Simulation summary

Fe2Co in Fmmm, (010) surface, 7.9 Å film | PBEsol | density of states within about 0.2 eV of the Fermi level 0.894 states/eV per atom | spin polarisation near the Fermi level -51.06 % | largest spin moment on one atom 2.679 μB
SnGeSe₄ in P2/m, #10, freestanding sheet, 2L | LDA (remark: doubtful) | density of states within about 0.2 eV of the Fermi level 0.149 states/eV per atom
(11-20) TaCu surface in R-3m, #166, 5.5-Å-thick slab | PBEsol (remark: doubtful) | density of states within about 0.2 eV of the Fermi level 0.906 states/eV per atom
(100) Mo₃B₂ surface in P4/mbm, #127, 12.0-Å-thick slab | LDA | density of states within about 0.2 eV of the Fermi level 0.563 states/eV per atom
(111) delta′-LiAl₃ surface, 9.3-Å-thick slab | PBEsol (remark: doubtful) | density of states within about 0.2 eV of the Fermi level 0.387 states/eV per atom
TiNiSi₂, film, in (001) orientation,, with a thickness of about 10 Å, orientation given in the ordered crystal's own axes | PBE | density of states within about 0.2 eV of the Fermi level 0.658 states/eV per atom
(0001) hexagonal close-packed Zr surface, 10.2-Å-thick slab | PBEsol | density of states within about 0.2 eV of the Fermi level 1.550 states/eV per atom
MoReS₄ in Cm, #8, freestanding sheet, 1 layer thick | PBE | density of states within about 0.2 eV of the Fermi level 0.499 states/eV per atom
MnNbC₂ in P6₃/mmc, #194 | r2SCAN | density of states within about 0.2 eV of the Fermi level 0.393 states/eV per atom
HfTiS₂Se₂ in Pm, #6, freestanding sheet, 1 layer thick | LDA (remark: doubtful) | density of states within about 0.2 eV of the Fermi level 0.143 states/eV per atom
(110) pyrite-type NiS₂ surface in Pa-3, #205, 5.9-Å-thick slab | r2SCAN | density of states within about 0.2 eV of the Fermi level 0.657 states/eV per atom
(10-10) TiReSi surface in P-62m, #189, 7.8-Å-thick slab | r2SCAN | density of states within about 0.2 eV of the Fermi level 0.703 states/eV per atom